Calculated properties

| crystal | space group | system | method | result |
|---|---|---|---|---|
| CuNiSeTe | R3m | at 8 GPa | DFT (PBE) | D(E) averaged from about 0.2 eV below to about 0.2 eV above EF 0.579 states/eV per atom; mean Fermi velocity ⟨vF⟩ 5.766 10⁵ m/s |
| SrCaPI | Pmm2, no. 25 | at 3 gigapascals | rSCAN | theoretical energy gap 1.17 eV |
| C11b Cr2Al | - | - | DFT (r2SCAN) | cell volume per atom 12.3 Å³/atom |
| orthorhombic-I HfO2 | - | +1.6% biaxial strain in (100), no Poisson relaxation | DFT (PBEsol) | mean nearest-neighbour distance 2.107 angstrom; minimum first-shell coordination distance d_min of O 2.065 angstrom; longest O–neighbour distance in the first coordination sphere 2.225 angstrom |